Relaxed structures from a DFT study of W on Hf's site next to Y on Zr's site in HfZrO4 (Pc)

They can include metastable forms and reference structures, such as a clean host or a free molecule. Learned potentials proposed many of the starting structures, and made any amorphous part.

A periodic cell (Hf23O96WYZr23, charge +1), relaxed in HSE06:
144
Lattice="-5.2703 -10.0914 5.0721 -5.2277 5.0457 -10.1443 5.2845 -5.0457 -10.1443" pbc="T T T"
Zr -0.076 -1.148 -17.822
O -1.334 -4.822 -16.454
O -1.352 0.033 -16.492
O -0.588 -2.419 -15.87
Hf -2.411 -6.222 -15.229
W 0.247 -3.889 -15.223
Hf -2.477 -1.159 -15.157
O -1.008 -4.851 -14.063
O -3.74 -5.194 -13.951
O -1.24 0.237 -13.989
O -3.824 -0.202 -13.929
O 0.721 -3.027 -13.622
O -1.953 -2.223 -13.451
O -4.507 -7.902 -13.43
O -1.882 -7.184 -13.416
O -4.564 -2.87 -13.406
Zr -2.745 -8.884 -12.677
Zr -5.392 -6.241 -12.672
Zr -0.09 -6.248 -12.671
Zr 2.543 -3.899 -12.691
Zr -2.735 1.175 -12.659
Zr -2.789 -3.822 -12.638
Y -0.088 -1.207 -12.627
O -1.383 -4.871 -11.459
O -4.008 -10.33 -11.406
O -1.38 -9.899 -11.404
O -4.035 -5.242 -11.398
O 1.265 -5.228 -11.417
O 3.874 -4.866 -11.4
O -4.017 -0.184 -11.375
O -1.398 0.215 -11.349
O 1.866 -2.795 -10.988
O -3.326 -7.907 -10.89
O -5.974 -7.289 -10.898
O -0.688 -7.233 -10.88
O -3.36 -2.848 -10.868
O -5.976 -2.201 -10.859
O -3.33 2.203 -10.853
O -0.76 -2.233 -10.731
Hf -2.432 -6.22 -10.161
Hf -2.414 -11.247 -10.134
Hf -5.059 -8.943 -10.122
Hf 0.201 -8.915 -10.141
Hf 2.831 -6.23 -10.137
Hf -5.075 -3.885 -10.139
Hf 0.208 -3.874 -10.128
Hf -2.43 -1.171 -10.11
Hf -5.05 1.176 -10.123
O -3.755 -10.221 -8.903
O -1.161 -9.934 -8.886
O -3.808 -5.231 -8.883
O 1.467 -5.227 -8.87
O -6.44 -4.87 -8.873
O -1.185 -4.865 -8.895
O 4.088 -4.853 -8.89
O -6.439 0.175 -8.868
O -3.808 -0.184 -8.814
O -1.181 0.196 -8.846
O -1.897 -7.222 -8.36
O -1.933 -12.278 -8.345
O -4.544 -7.911 -8.347
O 0.732 -7.905 -8.346
O -7.171 -7.203 -8.306
O 3.381 -7.224 -8.324
O -4.548 -2.872 -8.347
O 0.738 -2.883 -8.328
O -7.173 -2.167 -8.326
O -1.929 -2.157 -8.274
O -4.516 2.182 -8.321
Zr -0.132 -11.273 -7.602
Zr -2.759 -8.892 -7.589
Zr 2.486 -8.898 -7.61
Zr -5.389 -6.232 -7.593
Zr -0.145 -6.226 -7.604
Zr -8.024 -3.873 -7.608
Zr -2.775 -3.867 -7.611
Zr 2.504 -3.873 -7.579
Zr -5.422 -1.206 -7.615
Zr -0.136 -1.193 -7.603
Zr -2.742 1.196 -7.605
O 1.255 -10.281 -6.336
O -3.947 -10.197 -6.271
O -1.362 -9.893 -6.337
O -9.276 -5.217 -6.329
O -4.028 -5.2 -6.334
O 1.22 -5.231 -6.319
O -1.401 -4.853 -6.334
O -6.654 -4.849 -6.33
O -4.142 -0.086 -6.263
O -1.435 0.156 -6.315
O -0.73 -12.285 -5.815
O 1.935 -7.89 -5.816
O -3.351 -7.843 -5.812
O -5.962 -7.214 -5.774
O -0.704 -7.233 -5.799
O 1.936 -2.887 -5.779
O -8.595 -2.843 -5.803
O -3.359 -2.818 -5.814
O -5.973 -2.188 -5.812
O -0.679 -2.199 -5.775
O -3.367 2.108 -5.712
Hf 0.186 -13.94 -5.084
Hf -2.45 -11.246 -5.084
Hf -5.065 -8.904 -5.056
Hf 0.195 -8.915 -5.069
Hf -7.695 -6.215 -5.077
Hf -2.441 -6.211 -5.065
Hf -5.078 -3.87 -5.076
Hf 0.182 -3.883 -5.057
Hf -2.396 -1.225 -5.043
O -3.822 -10.276 -3.776
O -1.183 -9.926 -3.809
O -9.085 -5.217 -3.807
O -3.832 -5.225 -3.808
O -6.459 -4.852 -3.802
O -1.202 -4.863 -3.791
O -3.792 -0.214 -3.841
O -1.169 0.163 -3.787
O -1.926 -12.294 -3.29
O -4.555 -7.912 -3.251
O -7.194 -7.21 -3.253
O -1.939 -7.221 -3.258
O -4.542 -2.877 -3.267
O 0.716 -2.88 -3.257
O -1.906 -2.19 -3.252
Zr -2.786 -8.91 -2.515
Zr -5.412 -6.223 -2.535
Zr -0.173 -6.233 -2.506
Zr -2.781 -3.882 -2.526
Zr -0.125 -1.202 -2.515
O -1.426 -9.933 -1.254
O -4.044 -5.235 -1.259
O -4.055 -10.284 -1.243
O -1.418 -4.861 -1.246
O -3.364 -7.906 -0.711
O -6.015 -7.262 -0.747
O -3.348 -2.856 -0.726
O -0.713 -2.186 -0.7
Hf -2.463 -11.285 0.018
Hf -5.089 -8.921 0.007
Hf -2.469 -6.221 0.005
O -3.834 -10.277 1.275
O -3.835 -5.219 1.267
O -4.57 -7.914 1.802

A periodic cell (Hf23O96WYZr23, net moment 1 μB), relaxed in HSE06:
144
Lattice="-5.2703 -10.0914 5.0721 -5.2277 5.0457 -10.1443 5.2845 -5.0457 -10.1443" pbc="T T T"
Zr -0.084 -1.183 -17.768
O -1.325 -4.829 -16.454
O -1.352 0.099 -16.492
O -0.64 -2.313 -15.934
Hf -2.399 -6.206 -15.22
W 0.264 -3.87 -15.214
Hf -2.425 -1.187 -15.188
O -3.781 -5.221 -13.955
O -1.112 -4.838 -13.993
O -1.231 0.241 -13.99
O -3.816 -0.208 -13.946
O 0.723 -3.044 -13.596
O -4.519 -7.909 -13.416
O -1.89 -7.198 -13.413
O -4.561 -2.886 -13.403
O -1.956 -2.211 -13.442
Zr -2.753 -8.893 -12.675
Zr -5.39 -6.233 -12.676
Zr -0.116 -6.228 -12.688
Zr -2.766 -3.852 -12.674
Zr 2.531 -3.91 -12.694
Zr -2.734 1.163 -12.678
Y -0.087 -1.207 -12.637
O -4.005 -10.284 -11.41
O -1.378 -9.898 -11.404
O -4.023 -5.239 -11.403
O 1.263 -5.231 -11.419
O -1.379 -4.865 -11.427
O 3.876 -4.865 -11.402
O -4.011 -0.186 -11.394
O -1.397 0.216 -11.356
O 1.876 -2.805 -10.976
O -3.323 -7.894 -10.882
O -5.965 -7.262 -10.884
O -0.687 -7.231 -10.87
O -3.343 -2.854 -10.868
O -5.965 -2.196 -10.86
O -3.327 2.2 -10.867
O -0.742 -2.224 -10.726
Hf -2.427 -6.219 -10.153
Hf -2.423 -11.246 -10.145
Hf -5.06 -8.928 -10.128
Hf 0.204 -8.91 -10.14
Hf 2.836 -6.229 -10.138
Hf -5.06 -3.877 -10.144
Hf 0.207 -3.879 -10.128
Hf -2.426 -1.178 -10.12
Hf -5.048 1.173 -10.141
O -3.754 -10.218 -8.906
O -1.158 -9.93 -8.881
O -3.807 -5.227 -8.88
O 1.465 -5.227 -8.877
O -6.438 -4.863 -8.874
O -1.181 -4.862 -8.879
O 4.09 -4.871 -8.883
O -6.431 0.176 -8.871
O -1.178 0.191 -8.851
O -3.808 -0.186 -8.842
O -4.521 2.181 -8.356
O -1.944 -12.281 -8.35
O -4.543 -7.906 -8.337
O 0.729 -7.908 -8.34
O -7.172 -7.202 -8.31
O -1.899 -7.219 -8.349
O 3.365 -7.228 -8.338
O -4.545 -2.869 -8.342
O 0.734 -2.882 -8.326
O -7.172 -2.165 -8.321
O -1.932 -2.154 -8.271
Zr -0.134 -11.274 -7.602
Zr -2.76 -8.893 -7.59
Zr 2.497 -8.901 -7.598
Zr -5.394 -6.227 -7.594
Zr -0.139 -6.229 -7.6
Zr -8.025 -3.863 -7.599
Zr -2.774 -3.865 -7.605
Zr 2.506 -3.874 -7.587
Zr -5.406 -1.189 -7.605
Zr -0.136 -1.192 -7.602
Zr -2.755 1.191 -7.61
O 1.254 -10.285 -6.338
O -3.947 -10.2 -6.273
O -1.364 -9.897 -6.337
O -9.282 -5.221 -6.329
O -4.028 -5.203 -6.332
O 1.232 -5.234 -6.33
O -6.657 -4.851 -6.328
O -1.397 -4.853 -6.33
O -4.093 -0.098 -6.298
O -1.418 0.173 -6.319
O -0.726 -12.286 -5.81
O 1.91 -7.901 -5.81
O -3.347 -7.849 -5.804
O -5.959 -7.214 -5.775
O -0.709 -7.232 -5.796
O 1.935 -2.874 -5.784
O -8.592 -2.846 -5.793
O -3.353 -2.831 -5.804
O -5.966 -2.186 -5.802
O -0.686 -2.194 -5.774
O -3.386 2.181 -5.792
Hf 0.187 -13.95 -5.071
Hf -2.451 -11.251 -5.084
Hf -5.068 -8.907 -5.058
Hf 0.188 -8.919 -5.072
Hf -7.701 -6.22 -5.073
Hf -2.441 -6.209 -5.064
Hf -5.079 -3.868 -5.066
Hf 0.191 -3.886 -5.064
Hf -2.415 -1.205 -5.06
O -3.824 -10.278 -3.778
O -1.2 -9.92 -3.809
O -9.078 -5.221 -3.804
O -3.828 -5.226 -3.805
O -6.456 -4.857 -3.802
O -1.198 -4.861 -3.795
O -3.826 -0.246 -3.834
O -1.186 0.169 -3.795
O -1.925 -12.29 -3.289
O -4.553 -7.912 -3.25
O -7.186 -7.211 -3.257
O -1.936 -7.219 -3.258
O -4.554 -2.884 -3.254
O 0.715 -2.88 -3.264
O -1.915 -2.183 -3.26
Zr -2.785 -8.91 -2.52
Zr -5.412 -6.222 -2.534
Zr -0.159 -6.236 -2.522
Zr -2.783 -3.871 -2.526
Zr -0.132 -1.201 -2.524
O -1.419 -9.921 -1.257
O -4.041 -5.236 -1.257
O -1.414 -4.864 -1.253
O -4.048 -10.28 -1.245
O -3.358 -7.905 -0.71
O -6.003 -7.251 -0.737
O -3.343 -2.861 -0.72
O -0.718 -2.194 -0.724
Hf -2.459 -11.276 0.017
Hf -5.088 -8.918 0.004
Hf -2.461 -6.219 0.007
O -3.837 -10.271 1.275
O -3.827 -5.218 1.27
O -4.574 -7.914 1.804

A periodic cell (Hf23O96WYZr23, charge -1, net moment 2 μB), relaxed in HSE06:
144
Lattice="-5.2703 -10.0914 5.0721 -5.2277 5.0457 -10.1443 5.2845 -5.0457 -10.1443" pbc="T T T"
Zr -0.106 -1.183 -17.743
O -1.332 -4.849 -16.477
O -1.364 0.189 -16.476
O -0.68 -2.185 -15.937
Hf -2.416 -6.206 -15.225
Hf 0.218 -3.875 -15.217
Hf -2.413 -1.161 -15.209
O -3.795 -5.235 -13.922
O -1.175 -4.871 -13.95
O -3.798 -0.184 -13.945
O -1.17 0.188 -13.945
O -4.513 -7.931 -13.391
O -1.897 -7.238 -13.421
O -4.522 -2.871 -13.393
O 0.695 -2.892 -13.4
O -1.905 -2.171 -13.403
Zr -2.736 -8.922 -12.662
Zr -5.376 -6.233 -12.674
Zr -0.131 -6.232 -12.674
Zr -2.753 -3.864 -12.667
Zr 2.493 -3.86 -12.681
Zr -0.126 -1.186 -12.677
Zr -2.757 1.183 -12.672
O -4.005 -10.278 -11.407
O -1.369 -9.949 -11.416
O -4.008 -5.236 -11.391
O 1.236 -5.235 -11.401
O -1.385 -4.868 -11.4
O 3.877 -4.864 -11.418
O -4.011 -0.188 -11.399
O -1.384 0.18 -11.407
O -3.307 -7.914 -10.854
O -0.701 -7.245 -10.87
O -3.322 -2.86 -10.857
O 1.921 -2.855 -10.86
O -5.952 -2.193 -10.868
O -0.7 -2.191 -10.861
O -3.313 2.185 -10.859
O -5.93 -7.237 -10.848
Hf -2.409 -11.291 -10.125
Hf -5.046 -8.929 -10.138
Hf 0.197 -8.923 -10.127
Hf -2.428 -6.226 -10.127
Hf 2.828 -6.217 -10.147
Hf -5.057 -3.873 -10.143
Hf 0.201 -3.869 -10.139
Hf -2.426 -1.173 -10.139
Hf -5.054 1.179 -10.139
O -3.833 -10.296 -8.877
O -1.243 -9.843 -8.913
O -3.813 -5.224 -8.871
O 1.45 -5.224 -8.877
O -6.444 -4.868 -8.875
O -1.181 -4.861 -8.873
O 4.077 -4.86 -8.875
O -3.795 -0.175 -8.874
O -6.407 0.174 -8.873
O -1.173 0.179 -8.886
O -1.977 -12.298 -8.355
O -4.532 -7.92 -8.338
O 0.715 -7.902 -8.33
O -7.167 -7.221 -8.33
O -1.919 -7.199 -8.31
O 3.354 -7.212 -8.342
O -4.536 -2.87 -8.339
O 0.713 -2.87 -8.329
O -7.159 -2.177 -8.338
O -1.91 -2.171 -8.328
O -4.533 2.182 -8.338
Y -0.095 -11.303 -7.577
Zr -2.75 -8.931 -7.613
Zr 2.502 -8.894 -7.59
Zr -5.389 -6.237 -7.602
Zr -0.141 -6.227 -7.593
Zr -8.026 -3.886 -7.634
Zr -2.768 -3.86 -7.596
Zr 2.483 -3.862 -7.597
Zr -5.386 -1.183 -7.603
Zr -0.138 -1.171 -7.601
Zr -2.753 1.184 -7.597
O -4.023 -10.279 -6.333
O 1.314 -10.204 -6.274
O -1.413 -9.869 -6.282
O -9.267 -5.234 -6.345
O -4.028 -5.227 -6.33
O 1.227 -5.213 -6.33
O -6.648 -4.86 -6.328
O -1.402 -4.855 -6.324
O -4.002 -0.194 -6.334
O -1.367 0.187 -6.342
O -8.634 -2.816 -5.871
O -3.34 -7.892 -5.802
O 1.914 -7.854 -5.795
O -5.965 -7.241 -5.808
O -0.699 -7.216 -5.776
O -3.336 -2.853 -5.792
O 1.923 -2.866 -5.775
O -5.971 -2.189 -5.794
O -0.704 -2.192 -5.796
O -3.352 2.185 -5.806
O -0.747 -12.31 -5.646
Hf 0.194 -13.97 -5.055
Hf -2.436 -11.266 -5.051
Hf -5.061 -8.917 -5.081
Hf 0.187 -8.911 -5.06
Hf -7.686 -6.222 -5.07
Hf -2.447 -6.225 -5.067
Hf -5.072 -3.872 -5.064
Hf 0.178 -3.87 -5.061
Hf -2.427 -1.162 -5.078
O -3.83 -10.272 -3.793
O -1.189 -9.908 -3.783
O -9.063 -5.228 -3.807
O -3.815 -5.22 -3.802
O -6.436 -4.882 -3.802
O -1.196 -4.862 -3.798
O -3.826 -0.187 -3.81
O -1.189 0.196 -3.835
O -4.538 -7.905 -3.306
O -7.17 -7.232 -3.268
O -1.919 -7.22 -3.265
O -4.554 -2.868 -3.264
O -1.923 -2.167 -3.269
O -1.951 -12.241 -3.191
O 0.693 -2.89 -3.242
Zr -2.787 -8.904 -2.528
Zr -5.396 -6.259 -2.505
Zr -0.158 -6.227 -2.529
Zr -2.785 -3.858 -2.527
Zr -0.157 -1.177 -2.546
O -1.402 -9.906 -1.252
O -4.038 -5.225 -1.261
O -1.414 -4.861 -1.255
O -4.024 -10.275 -1.246
O -3.367 -7.895 -0.767
O -5.968 -7.291 -0.698
O -3.353 -2.84 -0.735
O -0.718 -2.186 -0.72
Hf -2.439 -11.283 -0.008
W -5.026 -8.966 0.02
Hf -2.462 -6.223 0.006
O -3.863 -10.348 1.244
O -3.772 -5.156 1.238
O -4.491 -8.017 1.647

A periodic cell (Hf23O96WYZr23, charge +1), relaxed in DD-r2SCAN (20.5% exact exchange):
144
Lattice="-5.2573 -10.0683 5.0593 -5.2122 5.0342 -10.1186 5.2723 -5.0342 -10.1186" pbc="T T T"
Zr -0.07 -1.145 -17.774
O -1.31 -4.799 -16.405
O -1.333 0.043 -16.446
O -0.581 -2.4 -15.816
Hf -2.4 -6.205 -15.188
W 0.247 -3.881 -15.186
Hf -2.461 -1.154 -15.119
O -1.018 -4.826 -14.021
O -1.235 0.244 -13.953
O -3.736 -5.191 -13.917
O -3.813 -0.207 -13.897
O 0.715 -3.029 -13.576
O -4.498 -7.894 -13.384
O -1.88 -7.155 -13.37
O -4.552 -2.875 -13.36
O -1.949 -2.204 -13.405
Zr 2.539 -3.888 -12.66
Zr -2.732 -8.865 -12.644
Zr -5.371 -6.223 -12.641
Zr -0.086 -6.23 -12.638
Zr -2.77 -3.818 -12.61
Y -0.078 -1.205 -12.594
Zr -2.721 1.173 -12.626
O -3.984 -10.308 -11.378
O -1.363 -9.871 -11.373
O -4.008 -5.232 -11.369
O 1.275 -5.218 -11.388
O -1.364 -4.853 -11.423
O 3.876 -4.848 -11.371
O -3.994 -0.185 -11.346
O -1.382 0.22 -11.319
O -5.95 -7.265 -10.857
O 1.867 -2.789 -10.949
O -3.309 -7.891 -10.849
O -0.678 -7.211 -10.838
O -3.339 -2.845 -10.829
O -5.95 -2.19 -10.817
O -3.313 2.195 -10.81
O -0.746 -2.219 -10.687
Hf -2.404 -11.217 -10.107
Hf -5.041 -8.922 -10.097
Hf 0.205 -8.895 -10.115
Hf -2.421 -6.203 -10.132
Hf 2.828 -6.21 -10.111
Hf -5.055 -3.877 -10.115
Hf 0.211 -3.867 -10.101
Hf -2.42 -1.164 -10.084
Hf -5.033 1.173 -10.097
O -3.746 -10.202 -8.883
O -1.161 -9.902 -8.864
O -3.801 -5.224 -8.862
O -6.425 -4.849 -8.853
O -1.184 -4.844 -8.872
O 4.073 -4.834 -8.868
O 1.46 -5.22 -8.85
O -3.8 -0.188 -8.795
O -6.423 0.184 -8.844
O -1.181 0.205 -8.825
O -1.931 -12.236 -8.313
O -4.535 -7.9 -8.315
O 0.726 -7.896 -8.313
O -7.156 -7.174 -8.274
O -1.895 -7.192 -8.327
O 3.367 -7.195 -8.292
O -4.539 -2.875 -8.316
O 0.733 -2.886 -8.295
O -7.158 -2.148 -8.29
O -4.509 2.167 -8.287
O -1.928 -2.139 -8.242
Zr -0.126 -11.244 -7.582
Zr -2.746 -8.872 -7.57
Zr 2.484 -8.877 -7.59
Zr -5.369 -6.214 -7.574
Zr -0.138 -6.208 -7.583
Zr -7.998 -3.863 -7.589
Zr -2.761 -3.858 -7.591
Zr 2.504 -3.863 -7.558
Zr -5.399 -1.201 -7.595
Zr -0.13 -1.188 -7.584
Zr -2.729 1.194 -7.586
O 1.266 -10.26 -6.319
O -3.925 -10.173 -6.255
O -1.345 -9.865 -6.319
O -9.24 -5.207 -6.313
O -4.004 -5.19 -6.316
O 1.231 -5.221 -6.302
O -6.624 -4.832 -6.313
O -1.384 -4.836 -6.316
O -1.42 0.162 -6.298
O -4.117 -0.086 -6.247
O -0.72 -12.251 -5.786
O 1.938 -7.875 -5.787
O -3.334 -7.827 -5.782
O -0.694 -7.21 -5.769
O -8.565 -2.84 -5.773
O -3.345 -2.813 -5.788
O -5.949 -2.174 -5.782
O -5.939 -7.191 -5.745
O 1.938 -2.881 -5.75
O -0.671 -2.187 -5.746
O -3.357 2.103 -5.683
Hf 0.188 -13.91 -5.07
Hf -2.439 -11.217 -5.07
Hf 0.198 -8.894 -5.056
Hf -7.672 -6.197 -5.064
Hf -2.431 -6.192 -5.051
Hf -5.061 -3.862 -5.061
Hf -5.048 -8.885 -5.043
Hf 0.186 -3.874 -5.043
Hf -2.388 -1.216 -5.032
O -3.815 -10.258 -3.77
O -1.185 -9.892 -3.802
O -9.064 -5.211 -3.801
O -3.825 -5.217 -3.8
O -6.445 -4.832 -3.795
O -1.202 -4.842 -3.782
O -3.793 -0.219 -3.836
O -1.173 0.172 -3.781
O -1.924 -12.252 -3.272
O -4.547 -7.903 -3.231
O -7.18 -7.18 -3.233
O -1.938 -7.191 -3.237
O -4.535 -2.88 -3.247
O 0.708 -2.883 -3.236
O -1.908 -2.17 -3.233
Zr -2.774 -8.889 -2.51
Zr -5.393 -6.206 -2.529
Zr -0.165 -6.216 -2.5
Zr -2.769 -3.871 -2.518
Zr -0.122 -1.195 -2.509
O -1.409 -9.904 -1.251
O -4.022 -5.226 -1.254
O -4.033 -10.262 -1.24
O -1.402 -4.844 -1.239
O -3.348 -7.89 -0.695
O -5.995 -7.241 -0.732
O -3.333 -2.852 -0.709
O -0.705 -2.175 -0.684
Hf -2.453 -11.254 0.018
Hf -5.073 -8.902 0.007
Hf -2.459 -6.203 0.007
O -3.829 -10.259 1.269
O -3.829 -5.212 1.262
O -4.563 -7.906 1.808

A periodic cell (Hf23O96WYZr23, net moment 1 μB), relaxed in DD-r2SCAN (20.5% exact exchange):
144
Lattice="-5.2573 -10.0683 5.0593 -5.2122 5.0342 -10.1186 5.2723 -5.0342 -10.1186" pbc="T T T"
Zr -0.08 -1.178 -17.723
O -1.307 -4.812 -16.41
O -1.335 0.106 -16.448
O -0.634 -2.301 -15.882
Hf -2.389 -6.19 -15.18
W 0.265 -3.863 -15.175
Hf -2.413 -1.182 -15.15
O -1.115 -4.82 -13.957
O -1.228 0.246 -13.955
O -3.775 -5.217 -13.922
O -3.808 -0.214 -13.913
O 0.716 -3.047 -13.55
O -4.511 -7.901 -13.372
O -1.89 -7.171 -13.368
O -4.552 -2.891 -13.357
O -1.954 -2.196 -13.398
Zr -0.111 -6.213 -12.654
Zr 2.528 -3.9 -12.662
Zr -2.741 -8.874 -12.643
Zr -5.37 -6.216 -12.644
Zr -2.752 -3.845 -12.642
Y -0.079 -1.206 -12.605
Zr -2.722 1.16 -12.645
O -3.982 -10.263 -11.382
O -1.363 -9.871 -11.374
O -4 -5.23 -11.374
O 1.271 -5.222 -11.389
O -1.363 -4.848 -11.394
O 3.877 -4.849 -11.373
O -3.99 -0.189 -11.364
O -1.382 0.22 -11.326
O 1.875 -2.8 -10.937
O -3.308 -7.879 -10.842
O -5.943 -7.24 -10.843
O -0.678 -7.209 -10.828
O -3.326 -2.85 -10.827
O -5.941 -2.186 -10.818
O -3.312 2.192 -10.825
O -0.731 -2.212 -10.683
Hf -2.414 -11.217 -10.119
Hf -5.043 -8.909 -10.102
Hf 0.207 -8.892 -10.114
Hf -2.419 -6.202 -10.126
Hf 2.831 -6.211 -10.113
Hf -5.043 -3.869 -10.118
Hf 0.208 -3.872 -10.102
Hf -2.418 -1.171 -10.095
Hf -5.033 1.169 -10.115
O -3.747 -10.199 -8.887
O -1.159 -9.898 -8.86
O -3.802 -5.222 -8.86
O 1.456 -5.221 -8.857
O 4.074 -4.851 -8.863
O -6.425 -4.844 -8.854
O -1.183 -4.843 -8.858
O -3.802 -0.191 -8.822
O -6.419 0.184 -8.85
O -1.179 0.199 -8.831
O -1.942 -12.241 -8.318
O -4.535 -7.898 -8.306
O 0.722 -7.9 -8.308
O -7.158 -7.174 -8.279
O -1.899 -7.19 -8.317
O 3.351 -7.199 -8.307
O -4.538 -2.873 -8.31
O 0.728 -2.886 -8.293
O -7.158 -2.148 -8.288
O -4.514 2.165 -8.323
O -1.933 -2.136 -8.238
Zr -0.13 -11.246 -7.583
Zr -2.749 -8.873 -7.572
Zr 2.495 -8.881 -7.579
Zr -5.376 -6.211 -7.575
Zr -0.134 -6.212 -7.58
Zr -7.999 -3.855 -7.581
Zr -2.762 -3.856 -7.586
Zr 2.504 -3.866 -7.567
Zr -5.386 -1.185 -7.585
Zr -0.132 -1.187 -7.584
Zr -2.744 1.188 -7.591
O 1.262 -10.265 -6.321
O -3.926 -10.177 -6.258
O -1.35 -9.87 -6.32
O -9.246 -5.212 -6.313
O -4.006 -5.195 -6.314
O 1.241 -5.225 -6.312
O -6.628 -4.835 -6.312
O -1.382 -4.837 -6.313
O -4.07 -0.101 -6.281
O -1.403 0.177 -6.303
O -0.719 -12.254 -5.782
O 1.911 -7.886 -5.781
O -3.332 -7.834 -5.775
O -0.701 -7.21 -5.767
O 1.935 -2.87 -5.756
O -8.564 -2.843 -5.765
O -3.338 -2.828 -5.776
O -5.943 -2.176 -5.772
O -3.372 2.173 -5.763
O -5.937 -7.193 -5.747
O -0.678 -2.184 -5.746
Hf 0.189 -13.92 -5.058
Hf -2.442 -11.222 -5.07
Hf 0.19 -8.899 -5.059
Hf -7.679 -6.203 -5.061
Hf -2.432 -6.191 -5.051
Hf -5.063 -3.861 -5.053
Hf 0.194 -3.878 -5.05
Hf -5.052 -8.888 -5.046
Hf -2.408 -1.198 -5.049
O -3.82 -10.261 -3.772
O -1.202 -9.889 -3.802
O -9.06 -5.215 -3.798
O -3.823 -5.219 -3.798
O -6.444 -4.838 -3.795
O -1.199 -4.842 -3.787
O -3.821 -0.252 -3.827
O -1.188 0.177 -3.789
O -1.925 -12.25 -3.27
O -4.547 -7.904 -3.231
O -7.174 -7.182 -3.238
O -1.936 -7.19 -3.239
O -4.548 -2.888 -3.234
O 0.707 -2.883 -3.244
O -1.916 -2.166 -3.241
Zr -2.774 -8.89 -2.515
Zr -5.394 -6.206 -2.527
Zr -0.155 -6.22 -2.515
Zr -2.772 -3.863 -2.519
Zr -0.13 -1.196 -2.519
O -1.405 -9.894 -1.253
O -4.02 -5.227 -1.252
O -4.027 -10.26 -1.242
O -1.4 -4.848 -1.248
O -3.344 -7.89 -0.695
O -5.982 -7.23 -0.722
O -3.33 -2.857 -0.705
O -0.712 -2.184 -0.708
Hf -2.451 -11.247 0.017
Hf -5.073 -8.9 0.003
Hf -2.453 -6.202 0.008
O -3.834 -10.255 1.268
O -3.824 -5.212 1.264
O -4.568 -7.906 1.81
